cubic Y2O3 (Ia-3), Al on Y's site next to Si on Y's site, in its lowest form at each charge; DFT-r2SCAN (remark: not checked against measurements); relaxation volume (charge +1, Fermi level at the valence band top): -26.0 Å³; relaxation volume (charge +1, Fermi level at the conduction band bottom): -21.6 Å³; slope of the formation energy with tensile biaxial strain in the (001) plane (charge +1, Fermi level at the valence band top, minimum over orientations): 182 meV/%; slope of the formation energy with tensile biaxial strain in the (001) plane (charge +1, Fermi level at the valence band top, maximum over orientations): 348 meV/%; slope of the formation energy with tensile strain under uniaxial stress along [110] (charge +1, Fermi level at the valence band top, minimum over orientations): 21 meV/%; slope of the formation energy with tensile strain under uniaxial stress along [110] (charge +1, Fermi level at the valence band top, maximum over orientations): 185 meV/%
Ti diffusion along the Σ11 (113)[1-10] symmetric tilt grain boundary in bcc Mo; DFT-r2SCAN (remark: this method missed its lab check); activation energy including any defect formation (along [1-10]): 2.68 eV; activation energy including any defect formation (along [33-2]): 2.93 eV; activation energy in the easiest direction minus the bulk's: -1.88 eV; activation energy in the easiest direction minus the bulk's, plus the segregation energy: -2.16 eV
monoclinic hafnium dioxide, Sc-H pair (Sc$_{\mathrm{Hf}}$–H$_{\mathrm{i}}$), charge +1, spin 1/2, about C1 symmetry, nucleus: H with 1 O at 0.98 Å and 1 Sc at 2.27 Å, part of the defect, 2.67 Å from the atom with the most spin; DFT-HSE06; isotropic ¹H hyperfine coupling a: 0.26 MHz; axial ¹H hyperfine coupling b (A∥ = a + 2b): 3.03 MHz; net spin on the atom (in its Voronoi cell): -0.001 electrons
reaction Co(CO)$_3$(NO)* → Co(CO)$_3$* + NO* on Si-terminated CoSi$_2$(111) precovered with 2.7 N(CH$_3$)$_2$ per nm², slab cell with a surface area of 1.12 nm²; optB88-vdW//rev-vdW-DF2 (remark: the same calculation in rev-vdW-DF2 missed its lab check on clean surfaces' barriers; the clean surface's value is doubtful; DFT didn't follow the whole path); energy of the transition state less that on the clean surface, both relative to the gas: -0.57 eV